Calculated properties

AgNiPd2O6 (C2/m) (evaluated at temperature T = 300 K) was studied in r2SCAN+U, where its heat-carrier mean free path (median) equals 11 nm, its median v_g of heat-carrying phonons equals 3.1 km s⁻¹ and its median relaxation time of heat-carrying phonons equals 3.4 ps.
Within r2SCAN+rVV10, Mg2Al2Te2S3 (P-3m1) (at 300 K) is found to have a heat-carrier mean free path (median) of 26 nm, a median v_g of heat-carrying phonons of 2.3 km s⁻¹ and a median relaxation time of heat-carrying phonons of 13 ps.
Within DFT-r2SCAN, ordered Ga0.25Al0.75N (Pm) (evaluated at temperature T = 600 K) is found to have a heat-carrier mean free path (median) of 160 nm, a median v_g of heat-carrying phonons of 5.2 km s⁻¹ and a median relaxation time of heat-carrying phonons of 30 ps.
Sc6MoO12 (R-3) (evaluated at temperature T = 600 K) was studied in DFT-r2SCAN, where its heat-carrier mean free path (median) equals 15 nm, its median v_g of heat-carrying phonons equals 4.1 km s⁻¹ and its median relaxation time of heat-carrying phonons equals 2.4 ps.
ilmenite NaBiO3 (R-3) (at 300 K) was studied in DFT-r2SCAN, where its heat-carrier mean free path (median) equals 33 nm, its median v_g of heat-carrying phonons equals 2.4 km s⁻¹ and its median relaxation time of heat-carrying phonons equals 14 ps.
Within DFT-r2SCAN, MgTiRhAl (F-43m) (evaluated at temperature T = 300 K) is found to have a heat-carrier mean free path (median) of 37 nm, a median v_g of heat-carrying phonons of 3.3 km s⁻¹ and a median relaxation time of heat-carrying phonons of 11 ps.
Y2MnScS6 (P21/c) (evaluated at temperature T = 300 K) was studied in DFT-r2SCAN, where its heat-carrier mean free path (median) equals 15 nm, its median v_g of heat-carrying phonons equals 2.5 km s⁻¹ and its median relaxation time of heat-carrying phonons equals 5.4 ps.
CsMnAs (P4/nmm) (at 300 K) was studied in r2SCAN+rVV10, where its heat-carrier mean free path (median) equals 21 nm, its median v_g of heat-carrying phonons equals 1.5 km s⁻¹ and its median relaxation time of heat-carrying phonons equals 13 ps.
Within r2SCAN+U, CoInTeO6 (P312) (evaluated at temperature T = 600 K) is found to have a heat-carrier mean free path (median) of 35 nm, a median v_g of heat-carrying phonons of 3.4 km s⁻¹ and a median relaxation time of heat-carrying phonons of 9.2 ps.
Within DFT-r2SCAN, BaTb2PdO5 (P4/mbm) (evaluated at temperature T = 600 K) is found to have a heat-carrier mean free path (median) of 4.2 nm, a median v_g of heat-carrying phonons of 2.5 km s⁻¹ and a median relaxation time of heat-carrying phonons of 2.0 ps.
Within r2SCAN+U+rVV10, MgNi3F8 (R-3m) (at 300 K) is found to have a heat-carrier mean free path (median) of 22 nm, a median v_g of heat-carrying phonons of 3.1 km s⁻¹ and a median relaxation time of heat-carrying phonons of 6.7 ps.
Within DFT-r2SCAN, BaSi7P10 (P1) (evaluated at temperature T = 300 K) is found to have a heat-carrier mean free path (median) of 88 nm, a median v_g of heat-carrying phonons of 3.2 km s⁻¹ and a median relaxation time of heat-carrying phonons of 25 ps.
monoclinic Ga2S3 (Cc) (evaluated at temperature T = 300 K) was studied in DFT-r2SCAN, where its heat-carrier mean free path (median) equals 88 nm, its median v_g of heat-carrying phonons equals 2.5 km s⁻¹ and its median relaxation time of heat-carrying phonons equals 33 ps.
Within DFT-r2SCAN, Y2Te4O11 (C2/c) (evaluated at temperature T = 600 K) is found to have a heat-carrier mean free path (median) of 12 nm, a median v_g of heat-carrying phonons of 2.5 km s⁻¹ and a median relaxation time of heat-carrying phonons of 4.8 ps.
GdWO4Cl (C2/m) (evaluated at temperature T = 300 K) was studied in DFT-r2SCAN, where its heat-carrier mean free path (median) equals 14 nm, its median v_g of heat-carrying phonons equals 2.3 km s⁻¹ and its median relaxation time of heat-carrying phonons equals 5.7 ps.
Within DFT-r2SCAN, PbZrO4 (I41md) (evaluated at temperature T = 600 K) is found to have a heat-carrier mean free path (median) of 15 nm, a median v_g of heat-carrying phonons of 2.7 km s⁻¹ and a median relaxation time of heat-carrying phonons of 4.8 ps.